First-principles data

| compound | space group | case | functional | remark | ⁹⁵Mo principal hyperfine coupling constant of smallest magnitude [MHz] | ⁹⁵Mo principal hyperfine coupling constant of intermediate magnitude [MHz] | largest-magnitude principal value of the ⁹⁵Mo hyperfine tensor [MHz] | ⁹⁵Mo Fermi-contact coupling A_FC (core-polarization part) [MHz] |
|---|---|---|---|---|---|---|---|---|
| 4H-carborundum | P6₃mc | Si-site Mo, 4H polytype, charge -1, spin 3/2, on the quasi-cubic site of Si, about Cs symmetry, nucleus: Mo with 4 C at 2.05 to 2.09 Å, part of the defect and with the most spin | HSE06 hybrid DFT | transition-metal guests' couplings missed their lab check; the orbital term is left out, and may be large | 28.8 | 50.5 | 51.1 | 11.9 |